We ran r2SCAN+rVV10 on the etch step (*O)3Si(OSi(CH3)3) + HF(g) + H2O(g) → (*O)2SiF(OSi(CH3)3) + *OH + H2O(g) (HF breaking the Si-O back bond, with H2O as the proton's relay) on amorphous SiO2 with 2.1 OSiMe3 and 2.1 OH per nm² (at the Si that starts bonded to O at 1.59, O at 1.61, O at 1.65 and O at 1.65 Å, whose 1.61 Å bond breaks, 1.45 nm² cell) (remark: one patch of a glass that a learned potential made; one site of one small amorphous model) and found that its highest occupied level of the slab (before the step, relative to vacuum) is -7.00 eV, its lowest unoccupied level of the slab (before the step, relative to vacuum) is -1.40 eV, its highest occupied level of the slab (after the step, with any gaseous product gone, relative to vacuum) is -7.06 eV and its lowest unoccupied level of the slab (after the step, with any gaseous product gone, relative to vacuum) is -1.31 eV. When a Si atom (bonded to 3 O at 1.61 to 1.65 Å and 1 Si at 2.53 Å; 1.3 Å from the defect's centre; 5.6 Å into the amorphous SiO2 from the other interface) at an O vacancy (charge 0; 5.6 Å into the amorphous SiO2 from the interface) in a stack of SiO2/Si(001) (model 3) is calculated with r2SCAN ΔSCF on HSE06 geometries (remark: atoms' shifts narrowly missed their lab check; one small model of the interface; the frozen core made Si's shifts 12% too large in test molecules; includes this model's interface dipole), the core-level Si 2p binding-energy shift (relative to the mean line inside the Si without the defect) is 3.76 eV. When an O atom (bonded to 4 In at 2.11 to 2.43 Å) in amorphous In-Ga oxide (In:Ga = 2:1) (defect-free, quenched sample 7) is calculated with r²SCAN (remark: such values missed their lab check; a learned potential made the glass), the quadrupole coupling C_Q of ¹⁷O is 2.83 MHz and the field-gradient asymmetry η is 0.54. We ran r2SCAN ΔSCF on a Ga atom (neighbours O at 1.81, 1.84 and 1.91 Å; H at 1.54 Å; nearest metal Zn at 3.03 Å; 1.54 Å from the defect) at an O vacancy holding one H (charge +1; as H on metal; the missing O was bonded to 2 Ga and 1 Zn; nearest metals Ga at 2.1 Å, Zn at 2.4 Å, Ga at 2.5 Å, Ga at 2.6 Å and Zn at 3.2 Å) in amorphous GaZnO_x (Ga/Zn = 2/1) (remark: not checked against measurements; a learned potential made the glass; without the cell's charged background, about 0.2 eV higher per unit of positive charge) and found that its core-level Ga 2p binding-energy shift (relative to its element's mean in the defect-free film) is 0.05 eV. We ran rev-vdW-DF2 on the band of the antisymmetric Si-N stretch of N bonded to two C and Si (mixed with the symmetric N-C stretch of CH3 bonded to N; one mode per cell) at the reacting site after the step N-H* + SiMe2(NMe2)2 → N-SiMe(NMe2)2* + CH4 on β-Si3N4(0001) with NH2 and NH coverages of 6.0 and 6.0 nm⁻² (supercell cross-section 1.5 nm²) (remark: such values missed their lab check in r2SCAN+rVV10; the product may have lower forms) and found that its harmonic wavenumber is 655 cm-1. When an O atom (bonded to 4 In; 3.46 Å from the defect) at an O vacancy (charge +2; the missing O was bonded to 3 In; nearest metals In at 2.1 Å, In at 2.2 Å, In at 2.4 Å, In at 2.8 Å and In at 3.3 Å) in amorphous In2O3 is calculated with LAK on r2SCAN geometries (remark: such values missed their lab check; a learned potential made the glass), the quadrupole coupling C_Q of ¹⁷O is -2.94 MHz. We ran PBEsol on HfO2:(Sc,P) in the polar Pca2₁ phase, on 3.12% and 3.12% of cation sites respectively (0 GPa, one Hf30ScPO64 quasirandom supercell, spatially uniform +P to −P switching, cross-plane oxygen motion through Pbcm) (remark: not checked against measurements) and found that its switching barrier is 168.8 meV per formula unit, its energy of the reversed state relative to the start, with the dopants left in place is 0.4 meV per formula unit and its spontaneous polarization (half the charge switched along c) is 74.1 μC/cm². When the reaction Ru(C2H5)Cp(CO)2* + O* → Ru(cyclo[CCHCHCHCH])(C2H5)(CO)2* + OH* on Ru(10-15) precovered with 5.9 O per nm² (1.69 nm² cell) is calculated with optB88-vdW//rev-vdW-DF2 (remark: the same calculation in rev-vdW-DF2 missed its lab check on clean surfaces' barriers; the layer rearranges into a higher form than its reference, and a lower one may exist; the barrier may be far too high, as the path may not begin at the reactant's lowest pose; the search may have missed a lower arrangement of the layer), the activation barrier from the separately adsorbed reactants is 1.97 eV. We ran ωB97M-V/SMD//B3LYP-D4 on Si-H bond cleavage in Si(SiH3)(SnH3)(OH)-H (SiGeSn cluster model) by aqueous HF2⁻ (1 M etchant, 3 more waters treated explicitly, associative channel) (remark: this method missed its lab check) and found that its gas-phase electronic part of the Gibbs energy barrier at 25 °C is -89.4 kJ/mol, its continuum solvation part of the Gibbs energy barrier at 25 °C is 79.1 kJ/mol, its zero-point part of the Gibbs energy barrier at 25 °C is 11.2 kJ/mol, its thermal enthalpy part of the Gibbs energy barrier at 25 °C is -0.8 kJ/mol and its entropic (-TΔS) part of the Gibbs energy barrier at 25 °C is 55.7 kJ/mol. We ran DD-PBE0 on an O vacancy in amorphous Al-Sn-Zn oxide (Al:Sn:Zn = 1:2:4) (remark: a learned potential made the glass; leaves out levels buried in the valence band) and found that its standard deviation over sites of the filled Kohn-Sham defect level (charge 0) is 0.28 eV. When an O atom (bonded to 2 In and 2 Zn; 3.08 Å from the defect) at an O vacancy with one H 3.4 Å away (charge -1; as H on metal; the missing O was bonded to 2 Ga and 2 Zn; the metals nearest to the vacant site are Zn at 1.3 Å, Zn at 1.6 Å, Ga at 2.3 Å, In at 2.8 Å and Ga at 3.2 Å) in amorphous InGaZnO4 (cooled at 3 K/ps) is calculated with r²SCAN (remark: such values missed their lab check; a learned potential made the glass; it may ionize in a larger cell; metals trap two of the electrons, and in HSE06 such forms are almost never as stable as charge +1; the sign means little, as η is near 1), the quadrupole coupling C_Q of ¹⁷O is 2.62 MHz and the field-gradient asymmetry η is 0.99. When the reaction Al(iPr-amd)(CH3)2* → Al(iPr-amd)(CH3)* + CH3* on Al/Ni-terminated NiAl(110) (iPr-amd: N,N'-diisopropylacetamidinate) is calculated with harmonic transition-state theory on rev-vdW-DF2 (remark: this method missed its lab check on barriers), the log10 of the reaction probability per collision from the gas (300 °C) is -1.9. When an O atom (of a hydroxyl; neighbours Zn at 2.13 Å (which has 4 O), In at 2.24 Å (6 O), In at 2.40 Å (5 O); H at 0.990 Å; 0.99 Å from the defect) at interstitial H (charge +1; as a hydroxyl; nearest metals Zn at 2.2 Å, In at 2.6 Å, In at 2.7 Å, In at 2.7 Å and In at 2.9 Å) in amorphous InZnO_x (In/Zn = 1/1) is calculated with r2SCAN with half a core hole (remark: such values missed their lab check; a learned potential made the glass), the shift of the onset of the O K-edge absorption (relative to the same atom without the defect) is 1.83 eV and the shift of the centroid of the O K-edge absorption (relative to the same atom without the defect) is 1.14 eV. We ran harmonic transition-state theory on rev-vdW-DF2 on Ir(cyclo[CCH2CH2CHCHCH2CH2CH])(EtCp)* ⟶ Ir(EtCp)* + cyclo[CCH2CH2CHCHCH2CH2CH]* over iridium(100) (remark: this method missed its lab check on barriers; the saddle has no imaginary mode on a rigid slab; the barrier may be too low, as DFT didn't follow the whole path) and found that its log10 of the backward rate constant in s⁻¹ (300 °C, per site at unit coverages) is 0.8. We ran RPBE ΔSCF on r2SCAN+rVV10 geometries on an O atom (bonded to H and C; donating an H bond to O) of intact adsorbed hexafluoroacetylacetone (enol) on bare Pd(111) slab (surface coverage 0.95 nm⁻²) (remark: not checked against measurements) and found that its core-level O 1s binding-energy shift (relative to O bonded to H and C in gaseous Hhfac, after adding the adsorbate-free surface's work function) is -3.00 eV. When the etch step *Al + *NH2 + HCl(g) → *Al-Cl + NH3(g) (HCl turning NH2 into NH3; once the site has reacted with 1 HCl) on (10-10) face of AlN with one F adsorbed on each topmost Al site and one H on each topmost N site (supercell cross-section 0.93 nm²) is calculated with r2SCAN+rVV10 (remark: includes the relief of any strain from the step before), the zero-point correction to the reaction energy (from the separated reactants to the separated products) is 0.01 eV. When one Ar atom in a-GeSe (lowest-energy site in one cell, centered 2.75 Å from the nearest atom of the pristine glass, shortest contact Ar–Ge 3.24 Å) is calculated with rev-vdW-DF2 on r2SCAN+rVV10 geometries (remark: not checked against measurements; a learned potential made the glass), the solution energy (from the free gas, negative if bound) is 0.33 eV. We ran r2SCAN+rVV10//rev-vdW-DF2 on the reaction NiCp(NO)(g) + 5/2 SiH2I2(g) → NiSi(s) + cyclo[CH(SiI3)CHCHCHCH](g) + 1/2 SiI2(g) + 1/2 I2(g) + NH3(g) + H2O(g) (remark: this method missed its lab check, putting depositions too far uphill) and found that its electronic reaction energy is -3.40 eV, its reaction free energy with each gas at 1 bar (200 °C) is -3.25 eV, its reaction free energy with each gas at 1 bar (300 °C) is -3.29 eV and its reaction free energy with each gas at 1 bar (400 °C) is -3.34 eV. When the etch step (*Ge)GeF3 + H2O(g) → *GeH + GeF3(OH)(g) (H2O breaking the last Ge-Ge back bond; once the site has reacted with 2 HF) on H-terminated Ge(111) (one H per surface Ge atom) (supercell cross-section 1.25 nm²) is calculated with r2SCAN+rVV10 (remark: this method missed its lab check on barriers), the activation barrier (from the adsorbed state) is 2.00 eV and the transition-state energy (relative to the separated reactants) is 1.67 eV. We ran G0W0@ωB97X-D3(BJ)//ωB97X-D3(BJ) on gaseous IrCp(thf) (name: (cyclopentadienyl)(tetrahydrofuran)iridium) (remark: not checked against measurements; a ground state's spin is unsure) and found that its binding energy of occupied level 7 (counted from the highest, with levels of like energy grouped) is 7.2 eV, its binding energy of occupied level 8 (counted from the highest, with levels of like energy grouped) is 7.5 eV, its binding energy of occupied level 9 (counted from the highest, with levels of like energy grouped) is 8.9 eV, its binding energy of occupied level 10 (counted from the highest, with levels of like energy grouped) is 9.6 eV, its binding energy of occupied level 11 (counted from the highest, with levels of like energy grouped) is 11.1 eV and its binding energy of occupied level 12 (counted from the highest, with levels of like energy grouped) is 12.5 eV. We ran r²SCAN on hexagonal SiC (space group #186) (wurtzite, uniaxial tension along [2-1-10], all other stress components relaxed) and found that its volume change (at 1% tensile strain) is 0.7 %, its volume change (at 2.5% tensile strain) is 1.8 %, its volume change (at 5% tensile strain) is 3.6 %, its volume change (at 7.5% tensile strain) is 5.3 %, its volume change (at 10% tensile strain) is 7.1 % and its volume change (at 12.5% tensile strain) is 8.8 %. We ran ωB97X-D3(BJ) on the reaction CpNi(NO)(g) + CH3OH(g) → Ni(CH3O)(NO)(g) + C5H6(g) (remark: spin-contaminated) and found that its reaction entropy at 298 K and 1 bar is 38.3 J/(mol K) and its zero-point contribution to the reaction enthalpy is -4.5 kJ/mol. When Ta at the Σ7 symmetric tilt GB with (321) boundary plane and [-111] rotation axis in fcc Cu (A = 0.96 nm² per solute) is calculated with RPBE (remark: only its sign in r2SCAN was checked against measurements), the Rice-Wang change in the work of separation per solute atom (negative if embrittling) (solute left where the cleavage finds it) is 1.09 eV. We ran HSE06 on interstitial H near the interface of SiO2 on relaxed Si0.25Ge0.75(001) (0.4 Å into Si0.25Ge0.75 from interface 1, Si coordination 2 (charge +1) and 1 (charge -1)) (remark: one site in one model; a metastable level; this method missed its lab check; includes rebonding) and found that its vertical level above valence band of Si0.25Ge0.75 (charge 0 to +1) is -0.23 eV, its relaxation energy after the vertical transition (charge 0 to +1) is 0.96 eV and its mass-weighted displacement ΔQ between the charge states (+1/0) is 4.4 amu^½ Å.